Simulation summary

MnCr2TaO8 (space group Cmmm)
functional: hybrid DFT (HSE06)
remark: not the ground state; doubtful: it includes the strain energy of another functional's geometry
formation enthalpy: -2.18 eV/atom

Sc3Pd2Cu (space group P4/mmm), (110) surface plane, 4.6 Å film
functional: DFT-PBEsol
calculated electronic band gap: 0.00 eV

Gd2Ni12As7 (space group P-6)
functional: DFT-PBEsol
D(E) averaged from about 0.4 eV below to about 0.4 eV above EF: 0.618 states/eV per atom
spin polarisation near the Fermi level: -7.77 %
largest on-site spin moment: 6.978 μB

Ba2CaSnSe4 (space group P2/m), substitutional Ag impurity at the Sn site (Ag_Sn), 1 in 4
functional: DFT (r2SCAN)
cell length a: 7.669 angstrom
cell length b: 4.502 angstrom
c lattice constant: 7.785 angstrom
mean distance between the dopant and its 6 nearest neighbours: 3.181 angstrom
volume change per atom: -0.102 %

Nb6WPt (space group I4/mmm), (100) surface plane, 11.4 Å film
functional: r²SCAN+SOC
work function φ: 4.41 eV

Pt10CdSbSi2 (space group I4/mmm)
functional: DFT-PBEsol
cell volume per atom: 15.7 Å^3/atom

Nb2CN (space group Imm2), (100) surface, 7.4 Å film
functional: DFT (r2SCAN)
work function φ: 4.05 eV

Cu5Hg2Al (space group Fmmm)
functional: DFT-PBEsol
calculated electronic band gap: 0.00 eV